Simulation summary

At the HSEsol level, the (0 1 0) surface plane of SnPbCa2O6 (space group #14) (11.6 Å film) shows an ionization potential of 7.26 eV.

According to DFT-PBEsol, the (0 1 0) surface plane of AlGa2NAs2 (space group #8) (5.6 Å film) has an ionization potential of 5.22 eV.

According to mTASK, the (0 1 0) surface plane of Mg3SeTe2 (space group #9) (6.7 Å film) has an ionization potential of 5.87 eV.

At the DFT-PBEsol level, a (10-10) film of Rb2AgRhCl6 (about 12 Å thick (on the ordered crystal's own axes), with Na for the outermost Rb) shows an ionization potential of 5.61 eV.

At the SCAN+rVV10 level, the (0 1 0) surface plane of RhAsP (space group #14) (11.8 Å film) shows an ionization potential of 5.09 eV.

At the hybrid DFT (HSE06) level, the (11-20) surface plane of Au2Ca2AsSb (space group #156) (9.0 Å film) shows an ionization potential of 4.57 eV.

According to DFT-PBEsol, the (0 0 1) surface plane of TlCsF2 (space group #12) (10.8 Å film) has an ionization potential of 5.31 eV.

At the rVV10 level, a nanosheet of SbAsO3 (space group #14) (3 layers) shows an ionization potential of 5.90 eV.